DFT results

1. surface reaction Al(CH3CH(CH2)CH3)(C5H5)(ad) → Al(C5H5)(ad) + CH3CH(CH2)CH3(ad) on Al-terminated Al3Ti (110): RPBE//rev-vdW-DF2 (remark: no saddle, as the path falls straight to the products) top of the proposed energy profile, referenced to the adsorbed reactant 0.14 eV